Computed values

The Sn_Cd defect in zinc-blende cadmium telluride (charge 0, atom: Cd with 4 Te at 2.83 to 2.84 Å, 4.7 Å from the defect) was studied in PBEsol ΔSCF on r²SCAN geometries (remark: such values missed their lab check, which had only other elements), where its core-level Cd 3d binding-energy shift (relative to the perfect crystal) equals 0.01 eV.
A nearest-neighbor Cd_In–P_In pair in cubic indium phosphide (F-43m, no. 216) (charge +1, atom: Cd with 4 P at 2.52 to 2.67 Å, part of the defect) was studied in r²SCAN ΔSCF (remark: such values missed their lab check, which had only other elements; one k-point can split like atoms by about 0.3 eV), where its core-level Cd 3d binding-energy shift (relative to Cd on In's site at charge -1) equals 0.61 eV, its initial-state part of the Cd 3d shift (relative to Cd on In's site at charge -1) equals 0.59 eV and its final-state (screening) part of the Cd 3d shift (relative to Cd on In's site at charge -1) equals 0.02 eV.